Simulation summary

* InGaZnO4 with an amorphous structure, H atom (neighbours Ga at 1.63 Å (which has 3 O), Zn at 1.77 Å (3 O); nearest O at 2.70 and 2.71 Å) at an O vacancy holding one H (charge 0; as H on metal; the missing O was bonded to 2 Ga and 1 Zn; nearest metals Zn at 1.8 Å, Ga at 1.9 Å, Ga at 1.9 Å, Zn at 3.2 Å and In at 3.3 Å): LAK on r2SCAN geometries (remark: a learned potential made the glass; it may ionize in a larger cell; this form is never the stable one in HSE06) s-orbital spin population in the atom's PAW sphere 0.025 electrons